Simulation summary

According to optB88-vdW on rev-vdW-DF2 geometries, an ordered monolayer of the thiol C6HF5S (R-SH → RS* + H*, R = pentafluorophenyl, H* on a surface anion) on pristine (110) surface of rutile SnO<sub>2</sub> (2.33 molecules per nm², 1 per cell) (remark: not checked against measurements; sensitive to the slab's thickness) has a SAM formation energy per molecule vs the unfunctionalized surface and gas-phase precursor (negative if exothermic) of -2.42 eV.